Calculations on the saddle point for the gas-phase SnCl4 + HI → SnCl3I + HCl protonolysis reaction (on the S = 0 spin surface) with ωB97X-D3(BJ) yield a length of the breaking Sn–Cl bond of 2.49 Å, a Mayer bond order of the scissile tin–chlorine bond of 0.65, a length of the breaking H–I bond of 1.86 Å, a Mayer bond order of the scissile hydrogen–iodine bond of 0.51, a length of the developing tin–iodine bond of 2.88 Å and a Mayer bond order (MBO) of the Sn–I bond being formed of 0.66.

Calculations on the reaction Ru(tmm)(CO)3 → Ru(tmm)(CO)2* + CO* (Ru(tmm)(CO)3 = tricarbonyl(trimethylenemethane)ruthenium) at a full inhibitor layer of acetylacetone (enol) (bound by Hacac → C5H7O2* + ½ H2; 2.7 per nm²), less one molecule per cell, on bare Cu(111) slab (lateral cell area: 1.48 nm²) with rev-vdW-DF2//r2SCAN+rVV10 (remark: not checked against measurements; an unconfirmed saddle; the inhibitors move aside, over an unknown barrier) yield an E_TS relative to the separated reactants of 0.04 eV, a ΔE‡ (from the adsorbed state) of 0.51 eV and an E_TS(inhibited) − E_TS(uninhibited), each at its best site of 0.11 eV.

Calculations on tungsten diarsenide (WAs2) (C2/m, no. 12) (r2SCAN-relaxed structure, b < c < a) with HSE06 yield a ρ×λ figure of merit (constant mean free path, from the isotropic average of the conductivity tensor) of 29.1 ×10⁻¹⁶ Ω m².

With rev-vdW-DF2//r2SCAN+rVV10, we obtain for AsH3 on Si(100)(2×1) with a single OH and a single H on each dimer, the OH groups aligned on one side of the row (0.85 intact molecules per nm²) (remark: not checked against measurements) an adsorption energy (negative if bound) of -0.27 eV.

With RPBE//r2SCAN+rVV10, we obtain for the ligand transfer F* + SiHCl(CH3)2 → H* + SiFCl(CH3)2, which hands H to a top Ga atom (originally bonded to 3 F and 2 O) on fluorinated β-Ga2O3(010) with 11.6 F/nm² (lateral cell area of 1.37 nm²) (remark: r2SCAN+rVV10 missed its lab check on barriers; the surface is metastable, as it has a lower form) a ΔE‡ relative to the adsorbed state of 0.52 eV, a transition state energy with respect to the separated reactants of 0.49 eV, an E_a,rev (from the adsorbed products) of 1.20 eV and an overall barrier height with desorption, max(E_j − E_i) for state j after state i of 0.52 eV.

Calculations on the breakup of the free negative ion CF2BrI⁻ into CFBrI⁻ and F fragments with ωB97M-V//ωB97X-D3(BJ) (remark: not checked against measurements) yield a 0 K dissociation energy of 3.93 eV.

Calculations on an O atom (neighbours Ga at 1.84 Å (which has 5 O), In at 2.10 Å (5 O), In at 2.14 Å (6 O)) in amorphous In-Ga oxide (In:Ga = 1:1) (defect-free, quenched sample 2, 1 eV broadening, energy scale calibrated to ZnO's measured peak) with LAK with a full core hole on r2SCAN geometries (remark: not checked against measurements; a learned potential made the glass) yield an O K-edge XAS peak cross-section (1st of 2 peaks) of 1.24 Mb and an O K-edge XAS peak cross-section (peak 2 of 2) of 0.83 Mb.

Calculations on the reaction O-H* + MoF6 → O-MoF5* + HF at a full inhibitor layer of acetic acid (bound by AcOH + OH* → C2H3O2* + H2O; 5.4 per nm²) on amorphous Al2O3 with 7.2 OH per nm² (1.11 nm² cell, gas at 10 Pa) with transition-state theory on HSE06-D3(BJ)//r2SCAN+rVV10 (remark: not checked against measurements; from a constrained structure, not a true saddle; one patch of a glass that a learned potential made; the constraint may raise the top; the reference layer relaxed to a lower form; the slab has a lower form; the true top may be higher; with estimated vibrations) yield a k_B T² d ln k/dT for the reaction from the adsorbed state at 400 °C of 3.14 eV, a log10 of the rate constant from the adsorbed state in s⁻¹ at 400 °C of -10.3 and a log10 of the reactive sticking probability at 400 °C of -26.4.

Calculations on a single HF molecule on a suspended graphene membrane with a nanopore left by one missing six-membered ring and 6 oxygen atoms replacing the rim carbons with r2SCAN+rVV10 (remark: r2SCAN+rVV10 missed its lab check on the few such cases measured; only a gas that has settled in a well meets a barrier) yield a permeation TS energy (gas-phase reference) of -0.167 eV.

With r2SCAN with semicore states, we obtain for an O atom (bonded to 3 In and 1 Zn at 2.05 to 2.29 Å) in amorphous 2:1:1 indium-gallium-zinc oxide (defect-free, melt-quenched sample 3) (remark: such values missed their lab check; a learned potential made the glass) a NQCC C_Q for ¹⁷O of -2.80 MHz.

Calculations on vacancy-mediated Mn diffusion in copper dialuminide (CuAl2) (I4/mcm, no. 140) (at an Al lattice site with a paired Al vacancy, rich limits bounded by the pure elements or by spontaneously forming vacancies, no competing compounds included) with PBEsol on r2SCAN geometries (remark: the same calculation in r2SCAN missed its lab check; an upper bound; diffusion in real samples may be far faster) yield an E_a for diffusion, equilibrium c_v, Cu-rich of 1.86 eV and an E_a for diffusion, equilibrium c_v, Al-rich of 2.12 eV.

Calculations on a free-standing (111) slab of polar orthorhombic (Pca21) ZrO2 with 6 cation layers (bulk polarization along c, pristine surfaces) with one-shot HSE06 on r2SCAN+rVV10 orbitals and geometries (remark: this method missed its lab check; the k-mesh can miss a band edge) yield a bulk-referenced IP on the positive side of the polarization of 7.26 eV and an ionisation energy I from bulk E_v at the surface with negative bound charge of 9.10 eV.